DFT results

compound, system, theory, remark, C_Q(¹⁷O) [MHz]
underdense amorphous InGaZnO₄ of density 5.24 g/cm³, "O atom (bonded to 2 Ga and 1 Zn; 2.94 Å from the defect) at interstitial H (charge -1; as a hydroxyl; nearest metals Ga at 2.5 Å, Zn at 2.5 Å, In at 2.7 Å, Zn at 3.0 Å and In at 3.1 Å)", LAK on r²SCAN geometries, "such values missed their lab check; a learned potential made the glass; it may ionize in a larger cell; metals trap two of the electrons, and in HSE06 such forms are almost never as stable as charge +1; includes a lasting rearrangement of the glass", -4.43